Simulation summary

Compound & Case & Method & Remark & Result \\
\hline
gaseous tris(tert-butyl)aluminium (Al(tBu)3) & C atom (bonded to 3 H and C; one of 9 alike), isolated molecule & r²SCAN+rVV10 & - & shortest C–H bond 1.09 Å; longest C–H bond length 1.10 Å; d_C-C 1.53 Å \\
α-cristobalite SiO2(101) with 4.9 single silanols per nm² & C atom (in C6H18N3Sn; bonded to 3 H and N; one of 6 alike) of the adsorbed product of the step O-H* + Sn(NMe2)4 → O-Sn(NMe2)3* + HNMe2, coverage 0.61 per nm² & r²SCAN+rVV10 & the product may have lower forms & shortest C–H bond 1.09 Å; longest C–H bond length 1.10 Å; C-N bond distance 1.47 Å; height above the topmost non-hydrogen atom of the adsorbate-free surface 1.2 Å \\
bare Si(100), with buckled dimers (p(2×2)) & C atom (bonded to 2 H and 2 C; 2.9 Å above the adsorbate-free surface's top heavy atom) of intact adsorbed BuSH, coverage 0.85 per nm² & r²SCAN+rVV10 & - & shortest C–H bond 1.09 Å; longest C–H bond length 1.10 Å; smallest bond length d(C–C) 1.52 Å; longest C-C bond distance 1.53 Å \\
clean C54-TiSi$_2$(001) slab & C atom (bonded to 3 H and C) of intact adsorbed acetic acid, coverage 0.64 per nm² & r²SCAN+rVV10 & the thin slab distorts; the surface is metastable, as it has a lower form & shortest C–H bond 1.09 Å; longest C–H bond length 1.10 Å; d_C-C 1.50 Å; height above the topmost non-hydrogen atom of the adsorbate-free surface 3.0 Å \\
bare Cu(111) & C atom (bonded to 3 H and C; 3.4 Å above the adsorbate-free surface's top heavy atom; one of 2 alike) of intact adsorbed AlEt3, coverage 1.14 per nm² & r²SCAN+rVV10 & - & shortest C–H bond 1.09 Å; longest C–H bond length 1.10 Å; d_C-C 1.53 Å \\
clean RuAl(110) & C atom (in C2H5N; bonded to 3 H and N) of reacted Ta(NMe2)5 (split into C8H24N4Ta (on Al and Ru), C2H5N (on Al and Ru) and H (on Ru)), coverage 1.00 per nm² & r²SCAN+rVV10 & other products may be lower & shortest C–H bond 1.09 Å; longest C–H bond length 1.12 Å; C-N bond distance 1.46 Å; height above the topmost non-hydrogen atom of the adsorbate-free surface 2.5 Å \\
clean AlN(10-10) & C atom (in C3H9Si; bonded to 3 H and Si, and to Al of the surface) of the adsorbed product of the step SiMe3(NMe2) → SiMe3* + NMe2*, coverage 1.08 per nm² & r²SCAN+rVV10 & the product may have lower forms & shortest C–H bond 1.09 Å; longest C–H bond length 1.10 Å; C-Si bond distance 1.95 Å; C–Al bond length to the surface 2.26 Å; height above the topmost non-hydrogen atom of the adsorbate-free surface 2.0 Å \\
p(2×1)-O/Mo(110) (0.5 ML, threefold hollow) & C atom (bonded to 3 H and Al; one of 2 alike) of intact adsorbed AlMe3, coverage 0.89 per nm² & r²SCAN+rVV10 & at best metastable, as a reacted form is lower & shortest C–H bond 1.09 Å; longest C–H bond length 1.10 Å; C-Al bond distance 1.95 Å; height above the topmost non-hydrogen atom of the adsorbate-free surface 2.9 Å \\
Ru(0001), with a full layer of H in fcc hollows & C atom (in C11H24HfN3, which has no bond to the surface; bonded to 3 H and N; 3.9 Å above the adsorbate-free surface's top heavy atom) of reacted HfCp(NMe2)3 (turned into C11H24HfN3 (with H from the slab, with no bond to the surface)), coverage 0.99 per nm² & r²SCAN+rVV10 & other products may be lower & shortest C–H bond 1.09 Å; longest C–H bond length 1.10 Å; C-N bond distance 1.45 Å \\
clean W(110) & C atom (bonded to 2 H and 2 C) of intact adsorbed (2,4-dimethylpentadienyl)(ethylcyclopentadienyl)ruthenium, coverage 0.88 per nm² & r²SCAN+rVV10 & partly dissociated, with a bond stretched by over 18% & shortest C–H bond 1.09 Å; longest C–H bond length 1.11 Å; smallest bond length d(C–C) 1.49 Å; longest C-C bond distance 1.53 Å; height above the topmost non-hydrogen atom of the adsorbate-free surface 3.4 Å \\
Si$_3$N$_4$(0001) (β phase, NH$_2$: 6.0 nm⁻², NH: 6.0 nm⁻²) & C atom (in C2H5Zn; bonded to 3 H and C) of the adsorbed product of the step N-H* + ZnEt2 → N-ZnEt* + C2H6, coverage 0.67 per nm² & r²SCAN+rVV10 & the product may have lower forms & shortest C–H bond 1.09 Å; longest C–H bond length 1.10 Å; d_C-C 1.53 Å; height above the topmost non-hydrogen atom of the adsorbate-free surface 2.4 Å \\
InGaZnO$_4$ (amorphous, 6.9 surface OH per nm²) & C atom (bonded to 3 H and N; one of 4 alike) of intact adsorbed SiMe2(NMe2)2, coverage 0.86 per nm² & r²SCAN+rVV10 & one small patch, and a learned potential made the glass; the surface is metastable, as it has a lower form; a bond of the surface opens & shortest C–H bond 1.09 Å; longest C–H bond length 1.10 Å; C-N bond distance 1.47 Å; height above the topmost non-hydrogen atom of the adsorbate-free surface 2.1 Å \\
hydroxylated monoclinic HfO$_2$(-111) surface (2.3 terminal OH/nm², 2.3 bridging OH/nm²) & C atom (bonded to 2 H and 2 C; 2.0 Å above the adsorbate-free surface's top heavy atom) of intact adsorbed HexSH, coverage 0.76 per nm² & r²SCAN+rVV10 & - & shortest C–H bond 1.09 Å; longest C–H bond length 1.10 Å; smallest bond length d(C–C) 1.52 Å; longest C-C bond distance 1.53 Å \\
clean Co(0001) & C atom (bonded to 3 H and C) of intact adsorbed MeCHO, coverage 1.19 per nm² & r²SCAN+rVV10 & - & shortest C–H bond 1.09 Å; longest C–H bond length 1.10 Å; d_C-C 1.49 Å; height above the topmost non-hydrogen atom of the adsorbate-free surface 2.9 Å \\
bare α-Al2O3(0001) & C atom (bonded to 2 H, C and Al, and to Al of the surface) of intact adsorbed AlEt3, coverage 0.73 per nm² & r²SCAN+rVV10 & at best metastable, as a reacted form is lower & shortest C–H bond 1.09 Å; longest C–H bond length 1.11 Å; d_C-C 1.54 Å; C-Al bond distance 2.29 Å; C–Al bond length to the surface 2.04 Å; height above the topmost non-hydrogen atom of the adsorbate-free surface 2.4 Å \\
clean TiN(100) & C atom (in C8H10O2Ru; bonded to 3 H and C; 3.3 Å above the adsorbate-free surface's top heavy atom) of the adsorbed product of the step Ru(dmbd)(CO)3 → Ru(dmbd)(CO)2* + CO* (dmbd = 2,3-dimethylbutadiene), coverage 0.86 per nm² & r²SCAN+rVV10 & the product may have lower forms & shortest C–H bond 1.09 Å; longest C–H bond length 1.10 Å; d_C-C 1.50 Å \\
bare m-ZrO$_2$(-111) surface & C atom (in C9H24HfN3; bonded to 3 H and N; one of 3 alike) of the adsorbed product of the step Hf(NEtMe)4 → Hf(NEtMe)3* + NEtMe*, coverage 0.75 per nm² & r²SCAN+rVV10 & the product may have lower forms & shortest C–H bond 1.09 Å; longest C–H bond length 1.10 Å; C-N bond distance 1.46 Å; height above the topmost non-hydrogen atom of the adsorbate-free surface 1.9 Å \\
Si0.5Ge0.5(100)-(2×1), with one H on each dimer atom & C atom (in C6H18HfN3; bonded to 3 H and N; one of 6 alike) of the adsorbed product of the step Si-H* + Hf(NMe2)4 → Si-Hf(NMe2)3* + HNMe2, coverage 0.82 per nm² & r²SCAN+rVV10 & one random arrangement of the alloy; the product may have lower forms & shortest C–H bond 1.09 Å; longest C–H bond length 1.10 Å; C-N bond distance 1.44 Å; height above the topmost non-hydrogen atom of the adsorbate-free surface 4.7 Å \\
clean Rh(111) & C atom (bonded to 3 H and C; C-C 1.51 Å) of intact adsorbed acetylacetone (enol), coverage 1.01 per nm² & r²SCAN+rVV10 & - & shortest C–H bond 1.09 Å; longest C–H bond length 1.10 Å; height above the topmost non-hydrogen atom of the adsorbate-free surface 3.0 Å \\